Computed values

harmonic transition-state theory on rev-vdW-DF2 run on reaction NbF₅* → NbF₄* + F* on Si-terminated NbSi₂(101̄2) precovered with 6.5 CH₃ per nm², A = 1.53 nm² (remark: this method missed its lab check on clean surfaces' barriers; the surface itself rearranges; an adsorbed state may be short-lived; the layer rearranges into a higher form than its reference, and a lower one may exist; may include a further rebuilding of the surface; only an estimate, as no saddle converged; may be too fast, as any rise to the separated fragments isn't counted) finished: log10 of the forward rate coefficient in s⁻¹ at 200 °C = -1.6, log10 of the forward rate coefficient in s⁻¹ at 300 °C = 0.3, log10 of the forward rate coefficient in s⁻¹ at 400 °C = 1.7
r2SCAN+rVV10 on rev-vdW-DF2 geometries run on bare monoclinic WO3(001), ordered monolayer of the thiol C11H25NS (R-SH → RS* + H*, R = 11-aminoundecyl, H* on a surface anion) (remark: this kind of calculation missed its lab check; at one density or more, protons moved, so the layer isn't quite the equation's product) finished: coverage Γ with the lowest energy per adsorbed molecule (1.84 or 3.69) = 3.69 molecules/nm²
r2SCAN+rVV10 run on (100) surface of HfF₄, ligand transfer F* + BBr3 → Br* + BFBr2, which hands Br to a top Hf atom (originally bonded to 6 F), cell area 1.52 nm² (remark: this method missed its lab check on barriers; a lower path may exist; a more strongly bound state lies off this path) finished: overall activation energy with desorption included, taken as the largest climb from any state to a later one = 0.41 eV
r²SCAN run on rearranged form of bare monoclinic HfO2(001), then modified (O replaced by 2 Br: 0.9 per nm²), recoil ejection of Br from the surface, kick along the outward normal to the Br atom, which has 3 Br-Hf bonds to the surface and lies 0.69 Å below the highest atom, 1.06 nm² cell at 0 K (remark: not checked against measurements) finished: ΔE for removal of neutral Br to infinity (all atoms frozen) = 5.53 eV
r²SCAN run on amorphous In-Ga-O with In:Ga = 1:2, O atom (bonded to 4 Ga; to 3 Ga without the defect; 3.19 Å from the defect) at an O vacancy holding one H (charge -1; as H on metal; the missing O was bonded to 2 Ga; nearest metals Ga at 1.4 Å, Ga at 1.7 Å, Ga at 2.6 Å, In at 2.9 Å and In at 3.5 Å) (remark: such values missed their lab check; a learned potential made the glass; metals trap two of the electrons, and in HSE06 such forms are almost never as stable as charge +1) finished: oxygen-17 quadrupolar coupling C_Q = -3.84 MHz, EFG asymmetry parameter η = 0.28
dielectric-dependent r2SCAN hybrid on r2SCAN geometries run on Si (Fd3̄m, No. 227), Ga interstitial at the 90° Shockley partial dislocation, Burgers vector 1/6⟨112⟩, line along ⟨110⟩, glide plane (111), core structure: glide set, with the single-period reconstruction, one defect per 15.4 Å of line (remark: the same calculation in r2SCAN missed its lab check; the clean core has a lower form, which was corrected for) finished: binding energy to the dislocation (positive = attractive) for a mid-gap Fermi level, charge state 0 at the core and +1 in the bulk = 1.04 eV
LDA run on Zn-Ti co-doped wurtzite GaN with 16.7% Zn and 16.7% Ti on the cation sites, biaxially strained (0%) (0001) film, single Ga₃₂Zn₈Ti₈N₄₈ SQS, coherent polarization reversal through the layered hexagonal phase (remark: not checked against measurements) finished: barrier height for polarization switching = 402.5 meV per formula unit, energy of the switched state relative to the initial state, with the dopant sites unchanged = -0.7 meV per formula unit, Ps = ΔP/2 along the c axis = 132.6 μC/cm²
HSE run on monoclinic O₂Zr, vanadium on the zirconium site, spin-polarized, total moment 2 μB at charge state -1 and 3 μB at charge state -2 finished: double acceptor level (1-/2-) above Ev = 4.48 eV, double acceptor level (1-/2-) below Ec = 0.81 eV
HSE06 ΔSCF run on nitrided SiO₂/Si(001), O atom (bonded to 2 Si at 1.62 Å with an angle of 131°; 3.5 Å from the defect's centre; 2.0 Å into the amorphous SiO2 from the interface) at a Si dangling bond (backed by three Si) with added Cl (charge 0; 0.4 Å into the Si from the interface) in a stack (remark: atoms' shifts narrowly missed their lab check; one small model of the interface) finished: change in the same atom's O 1s binding energy on introducing the defect = -0.14 eV
r²SCAN run on Mo₃Si (molybdenum silicide) (Pm3̄n, No. 223), Cr₃Si-type crystal, [100] tensile test, cell otherwise free to relax finished: true tensile stress σ at ε = 1% = 4.09 GPa, true tensile stress σ at ε = 2.5% = 9.67 GPa, true tensile stress σ at ε = 5% = 17.6 GPa, true tensile stress σ at ε = 7.5% = 24.0 GPa, true tensile stress σ at ε = 10% = 29.0 GPa, true tensile stress σ at ε = 12.5% = 32.8 GPa
r2SCAN+rVV10 run on amorphous-phase HfSiO₄, reaction Hf-O + CH3OH → Hf-OCH3 + H-O of one molecule with one Hf-O bond, at one 1.98 Å bond picked for a low transition state, with the attacked Hf bonded to 6 O, and the leaving O to 1 Si and 1 Hf at an angle of 142° to the bond, at the transition state (remark: a learned potential made the glass; other bonds change too; the attacked bond doesn't fully break; a higher saddle may lie on the way) finished: imaginary wavenumber ν̃‡ with the spectator glass atoms fixed = 169 cm^-1, internuclear distance r between the attacked hafnium and the leaving oxygen = 2.26 Å, internuclear distance r between the attacked hafnium and the oxygen of the attacking molecule = 2.25 Å, O(molecule)–H(transferred) distance = 1.25 Å, distance of the transferred hydrogen atom from the leaving oxygen atom = 1.17 Å
rev-vdW-DF2 run on (101) surface of α-cristobalite SiO₂ with 4.9 Q³ silanols/nm², band of the Si-O stretch of OH bonded to Si (mixed with the bend of OH bonded to Si; motion of the slab's own bonds; the lower in wavenumber of 2 such; 2 modes per cell) at the reacting site after the step La-O-H* + HfCl4 → La-O-HfCl3* + HCl (earlier: LaCp3 binds at O-H and loses Cp as CpH, then H2O replaces the grafted group's Cp with OH, releasing CpH (twice)), simulation cell of 1.6 nm² (remark: such values missed their lab check in r2SCAN+rVV10; the product may have lower forms) finished: harmonic vibrational frequency (intensity-weighted average) = 883 cm^-1
ωB97M-V/SMD//B3LYP-D4 run on oxidation of the Si–Ge bond in the SiGe cluster model Si(OH)F₂-GeH₃ by HO₂⁻ in water, 1 M etchant, +3 explicit H2O, multi-step oxidation (remark: this method missed its lab check; another of the molecules may react from a side branch more easily; rough, as its top isn't a saddle; ωB97M-V's barriers for Ge and SiGe are far above those from measured etch rates) finished: gas-phase ΔEel part of the activation Gibbs energy at 25 °C = 41.1 kJ/mol, continuum solvation term of the activation Gibbs energy ΔG‡ at 25 °C = 5.8 kJ/mol, vibrational zero-point term in the activation Gibbs energy at T = 25 °C = -3.8 kJ/mol, ΔH‡_thermal (25 °C, excl. ZPE) = -3.7 kJ/mol, entropic barrier −TΔS‡ at 25 °C = 7.9 kJ/mol
HSE run on wurtzite AlN, point defect Li_Al, charge -1, spin 1/2, about C3v symmetry, nucleus: Al with 4 N at 1.87 to 1.91 Å, 1.89 Å from the atom with the most spin, mean of 3 alike (remark: the isotropic part lacks core polarization) finished: principal ²⁷Al hyperfine coupling of smallest magnitude = -24.8 MHz, aluminum-27 A-tensor principal value ranked second by magnitude = -27.4 MHz, largest-magnitude principal value of the ²⁷Al hyperfine tensor = -28.2 MHz
HSE run on SiO₂/Ge(001) interface with a nearby oxygen vacancy, site in the amorphous SiO₂ film, 5.3 Å off interface 2, CN = 2 (Si) (remark: one site in one model; one charge is only metastable; this method missed its lab check; includes rebonding) finished: ΔQ (+1/0) = 10.9 amu^½ Å
HSE06 ΔSCF on r2SCAN+rVV10 geometries run on Ge(100)-(2×1) with one OH and one H coadsorbed on each dimer in a non-alternating arrangement along the row, Ta atom (in C8H24N4Ta; bonded to 4 N, and to O of the surface) of the adsorbed product of the step O-H* + Ta(NMe2)5 → O-Ta(NMe2)4* + HNMe2, at a coverage of 0.78/nm² (remark: its lab check passed, but had no case like this; its calibration, in a metal, may not carry over; the product may have lower forms; less sure for a transition metal in a compound) finished: Ta 4f7/2 BE (vs. E_vac of the adsorbate-free surface, one-point calibration to experiment) = 29.15 eV